Simulation summary

ordered CaBr3.5Cl0.5 (P1) / optB88-vdW / heat of formation: -1.62 eV atom⁻¹
CoFeGe2Sc (I-4m2) / PBEsol / heat of formation: -0.52 eV atom⁻¹
AgGa2InLa (Imm2) / MS0 / heat of formation: -0.55 eV atom⁻¹
Cd2Zn5O7 (R3m) / LDA (remark: doubtful: it includes the strain energy of another functional's geometry) / heat of formation: -1.53 eV atom⁻¹
Ca2Rh2Hg (Immm) / BLYP / heat of formation: -0.74 eV atom⁻¹
Ir3Ti5 (P4/mmm) / r²SCAN / heat of formation: -0.82 eV atom⁻¹
CdS2Sn (P4/mmm) / rev-vdW-DF2 / heat of formation: -0.59 eV atom⁻¹
MoN2Zr (P312) / HSE06 / heat of formation: -0.91 eV atom⁻¹
AlLa2Pt2 (Immm) / AM05 (remark: doubtful: it includes the strain energy of another functional's geometry) / heat of formation: -0.98 eV atom⁻¹
MgCdZn2TeS3 (Cm) / optPBE-vdW / heat of formation: -0.89 eV atom⁻¹
CdCl6NaSc (P3) / PBEsol / heat of formation: -1.64 eV atom⁻¹
AlInS4Zn (I-4) / rev-vdW-DF2 / heat of formation: -0.94 eV atom⁻¹
Ba2Bi2Mg (Cmc21) / vdW-DF-cx (remark: doubtful: it includes the strain energy of another functional's geometry) / heat of formation: -0.93 eV atom⁻¹
B11 AuTi (P4/nmm) / HSE06 (remark: doubtful: it includes the strain energy of another functional's geometry) / heat of formation: -0.44 eV atom⁻¹
Al2GaNP2 (Cm) / LDA (remark: doubtful: it includes the strain energy of another functional's geometry) / heat of formation: -0.67 eV atom⁻¹
CdSiSr (I-4m2) / HSE06 / heat of formation: -0.32 eV atom⁻¹